Simulation summary

When electron-impact ion-pair formation of Y⁺ and Br⁻ from gas-phase YBr is calculated with ωB97M-V//ωB97X-D3(BJ) (remark: not checked against measurements; a ground state's spin is unsure; spin-contaminated), the thermochemical threshold energy at 0 K is 7.38 eV. We ran ωB97M-V//ωB97X-D3(BJ) on the gas-phase dissociative electron attachment e⁻ + NbH4 → NbH3⁻ + H (remark: not checked against measurements) and found that its thermochemical threshold energy at 0 K is 1.41 eV. We ran ωB97M-V//ωB97X-D3(BJ) on the gas-phase ion-pair formation e⁻ + GeH3(NHtBu) → GeH2(NHtBu)⁺ + H⁻ + e⁻ (remark: not checked against measurements) and found that its thermochemical threshold energy at 0 K is 8.98 eV. We ran PBE0-D3(BJ)//ωB97X-D3(BJ) on the gas-phase dissociative electron attachment e⁻ + SiH2MeCl → SiH2Me + Cl⁻ (remark: not checked against measurements) and found that its thermochemical threshold energy at 0 K is 1.18 eV. When dissociative attachment of a free electron to an isolated SrO molecule producing Sr and O⁻ is calculated with B2GP-PLYP-D3(BJ)//ωB97X-D3(BJ) (remark: not checked against measurements), the thermochemical threshold energy at 0 K is 2.85 eV. We ran PBE0-D3(BJ)//ωB97X-D3(BJ) on the Zn(OCH2CF3)⁺ (rearranged) + Cl + 2e⁻ channel in the electron ionization of gas-phase ZnCl(OCH2CF3) (remark: not checked against measurements) and found that its thermochemical threshold energy at 0 K is 12.76 eV. When the gas-phase ion-pair formation e⁻ + AsH2Me → AsH2⁻ + CH3⁺ + e⁻ is calculated with r²SCAN-D4//ωB97X-D3(BJ) (remark: not checked against measurements), the thermochemical threshold energy at 0 K is 11.43 eV. When gas-phase SH⁺ formation via e⁻ + V(SH)2 → V(SH) + SH⁺ + 2e⁻ is calculated with PBE0-D3(BJ)//ωB97X-D3(BJ) (remark: not checked against measurements), the thermochemical threshold energy at 0 K is 13.66 eV. When the gas-phase dissociative ionization e⁻ + TeO2Br → TeOBr⁺ + O + 2 e⁻ is calculated with r²SCAN-D4//ωB97X-D3(BJ) (remark: not checked against measurements), the thermochemical threshold energy at 0 K is 11.67 eV. We ran CCSD(T)//ωB97X-D3(BJ) on the gas-phase ion-pair formation e⁻ + BHMeCl → BHMe⁺ + Cl⁻ + e⁻ (remark: not checked against measurements) and found that its thermochemical threshold energy at 0 K is 8.78 eV. We ran ωB97M-V//ωB97X-D3(BJ) on electron-impact ion-pair formation from gas-phase YOF giving YF⁺ and O⁻ (remark: not checked against measurements) and found that its thermochemical threshold energy at 0 K is 11.24 eV. When the gas-phase dissociative electron attachment e⁻ + Re(O)Me → ReMe⁻ + O is calculated with r²SCAN-D4//ωB97X-D3(BJ) (remark: not checked against measurements; includes a large, rough spin-orbit shift), the thermochemical threshold energy at 0 K is 6.38 eV. When the gas-phase electron–SiF2ClI collision process yielding the SiFClI⁺ fragment ion, a neutral F atom and 2 free electrons is calculated with B2GP-PLYP-D3(BJ)//ωB97X-D3(BJ) (remark: not checked against measurements), the thermochemical threshold energy at 0 K is 14.31 eV. When dissociative attachment of a free electron to an isolated SiCl molecule producing Si and Cl⁻ is calculated with r²SCAN-D4//ωB97X-D3(BJ) (remark: not checked against measurements), the thermochemical threshold energy at 0 K is 0.88 eV. We ran CCSD(T)//ωB97X-D3(BJ) on the gas-phase dissociative electron attachment e⁻ + tBuNHNH2 → NHtBu + NH2⁻ (parent molecule: tert-butylhydrazine) (remark: not checked against measurements) and found that its thermochemical threshold energy at 0 K is 1.95 eV. When the gas-phase dissociative electron attachment e⁻ + ZnMe(nBu) → ZnMe⁻ + nBu is calculated with r²SCAN-D4//ωB97X-D3(BJ) (remark: not checked against measurements), the thermochemical threshold energy at 0 K is 1.97 eV.